Computed values

AM05 predicts that neutral antisite Ba on the In sublattice (BaIn) in In$_2$BaS$_2$Se$_2$ [Cccm] (28-site supercell) (remark: doubtful) has a net spin moment of the cell of 0.001 μB and a largest spin moment on one atom of 0.000 μB.

DFT (PBEsol) gives As at the O position (AsO) (site 2 of 2) in Nb$_4$O$_5$ [P4$_2$/nmc] (1-in-20 replacement) a density of states within about 0.4 eV of the Fermi level of 0.324 states/eV per atom.

WC gives VTi$_2$Ge$_6$ [C222] a computed band gap of 0.0 eV.

r2SCAN meta-GGA gives Al3GaPAs2Sb [P1] a computed band gap of 1.4 eV.

PET-MAD-S 1.6 (machine-learned potential) predicts that Sc$_3$YTe$_8$ [C2] has a shear modulus (Hill average) of 21.91 GPa, a Young's modulus (Hill average) of 56.40 GPa, a highest zone-centre vibration of the computed cell of 208.2 cm⁻¹, an energy of mixing from ScTe2 and YTe2 in the Immm structure of 8.916 meV/atom, a Poisson's ratio (Hill average) of 0.287 and a longitudinal speed of sound in a polycrystal of 3.470 km/s.

r2SCAN-L predicts that Ta at the Ti position (TaTi) (site 2 of 2) in GaTi$_8$C$_4$ [C2/m] (1-in-16 replacement) has a density of states within about 0.4 eV of the Fermi level of 0.579 states/eV per atom.

MS-PBEl predicts that P substituting for O (next to 3 Mg and 1 Zn) in MgZnO2 [Pmc21] (1 in 16) has a net spin moment of the cell of 1 μB and a largest spin moment on one atom of 0.336 μB.

r2SCAN meta-GGA gives Co at the Cu position (CoCu) in Al$_4$Cu$_2$Fe [I4/mmm] (25% Co doping) a lattice constant a of 4.072 Å, a lattice constant c of 11.66 Å, a mean distance from the doped site to its 13 nearest neighbours of 2.658 Å and a change in volume per atom of 0.759 %.

r2SCAN+rVV10 predicts that a nanosheet of Ga$_2$In$_4$Te$_3$Se$_3$ [Cm] (1-layer) has a formation energy of -0.5 eV per atom.

r2SCAN meta-GGA predicts that Al$_4$Mg$_2$Sr$_3$ (010) [C2/m] (4.8 Å thick film) (remark: doubtful: it includes the strain energy of another functional's geometry) has a surface energy of 0.6 J/m².

MS-PBEl gives Au at the Pt position (AuPt) (next to 8 Al, 2 Cu and 1 Pt) in Al$_6$CuNiPt$_2$ [Cm] (1-in-6 replacement) (remark: doubtful: it includes the strain energy of another functional's geometry) a substitution energy of 1.6 eV.

OFR2 gives neutral Xe in an interstitial position (Xe$_\text{i}$) in Al$_3$Ag$_2$ [R-3m] (Al-rich case, periodic cell with 35 atoms) (remark: doubtful: it includes the strain energy of another functional's geometry) a formation energy of 7.8 eV.

DFT-LDA gives Si at the N position (SiN) (site 6 of 8) in Al$_3$GaSc$_4$N$_8$ [Cm] (1-in-24 replacement) a net spin moment of the cell of 0.929 μB and a largest spin moment on one atom of 0.159 μB.

mTASK predicts that the (100) surface of YPt2Cu2 [I4/mmm] (3.7 Å film) has a work function of 3.4 eV.

HSE06 hybrid DFT predicts that Nb$_3$C [Pmmn] has a density of states within about 0.4 eV of the Fermi level of 0.364 states/eV per atom.

DFT-LDA predicts that Pt at the Ir position (PtIr) (14-fold site) in Ir$_4$Zr$_3$ [R-3] (1-in-16 replacement) has a density of states within about 0.4 eV of the Fermi level of 0.584 states/eV per atom.

SevenNet-0+D3(BJ) (machine-learned potential) gives LuOBiS$_2$ [P4/nmm] a volume of 20 Å³ per atom.

BLYP predicts that CoTi$_2$ [I4/mmm] (remark: doubtful: it includes the strain energy of another functional's geometry) has a formation energy of -0.3 eV per atom.

DD-r2SCANH predicts that a neutral vacancy on the S sublattice (VS) (next to 1 Ag, 1 Sc and 2 Zr) in ZrAgScS$_4$ [Imma] (28-site supercell) has a computed widest gap near the Fermi level of 1.585 eV and a computed gap between filled and empty levels of 1.585 eV.

PBEsol+DMFT gives a neutral vacancy on the Fe sublattice (VFe) (next to 8 Fe) in PtFe$_7$ [Im-3m] (32-site supercell) a largest lasting moment of a d shell in the paramagnet of 2.382 μB and a largest instantaneous moment of a d shell of 2.681 μB.

SevenNet-l3i5 (machine-learned potential) gives Zr4In2N [I41/amd] a bulk modulus of 114 GPa.

vdW-DF2 gives PtIr$_3$ [I4/mmm] a density of states within about 0.2 eV of the Fermi level of 1.094 states/eV per atom and a mean Fermi velocity of 4.766 10⁵ m/s.

DFT (PBEsol) predicts that Rh$_4$Nb$_4$AsP$_3$ [Pm] has a density of states within about 0.4 eV of the Fermi level of 0.640 states/eV per atom, a shear modulus (Hill average) of 91.40 GPa, a Young's modulus (Hill average) of 244.2 GPa, a highest zone-centre vibration of the computed cell of 401.0 cm⁻¹, an energy of mixing from NbRhP and NbRhAs in the Pnma structure of 2.219 meV/atom and a Poisson's ratio (Hill average) of 0.336.

DFT-LDA gives Al$_2$SrTe$_4$ (100) [P4/nbm] (12.3 Å thick film) (remark: doubtful: it includes the strain energy of another functional's geometry) a surface energy of 0.3 J/m².

DFT (PBEsol) gives AlIn$_2$P$_3$ [C222$_1$] a computed widest gap near the Fermi level of 1.349 eV and a computed gap between filled and empty levels of 1.349 eV.

r2SCAN meta-GGA predicts that the (010) surface of Ta2Mo2C3 [C2/m] (4.6 Å film) (remark: doubtful) has a density of states within about 0.2 eV of the Fermi level of 0.473 states/eV per atom.

r2SCAN meta-GGA predicts that Sn at the In position (SnIn) in InZrSc [P6$_3$/mmc] (1-in-12 replacement) has a substitution energy of -0.7 eV.

SevenNet-0 (machine-learned potential) predicts that neutral interstitial Ga (Ga$_\text{i}$) in AlGa$_3$NP$_3$ [P3m1] (32-site supercell, all Δμ = 0 relative to the elemental phases) has a formation energy of 0.6 eV.

r2SCAN meta-GGA gives Al$_2$ScCa$_2$Se$_6$ [C2] a mean distance from Sc to its 6 nearest neighbours of 2.715 Å and a mean distance from Al to its 6 nearest neighbours of 2.636 Å.

SevenNet-l3i5 (machine-learned potential) gives a neutral As vacancy in AsP [P3m1] (36-atom cell, As-rich) (remark: doubtful: it includes the strain energy of another functional's geometry) a formation energy of 1.2 eV.

r2SCAN meta-GGA gives a neutral vacancy on the Al sublattice (VAl) (site 3 of 6) in Al$_6$CuRu$_3$ [Amm2] (30-site supercell, all Δμ = 0 relative to the elemental phases) a formation energy of 2.4 eV.

DFT (PBEsol) predicts that a neutral vacancy on the Mg sublattice (VMg) in MoMgF$_6$ [R-3] (32-site supercell) (remark: doubtful) has a density of states within about 0.4 eV of the Fermi level of 0.427 states/eV per atom, a spin polarisation near the Fermi level of 94.99 %, a net spin moment of the cell of 6 μB and a largest spin moment on one atom of 1.280 μB.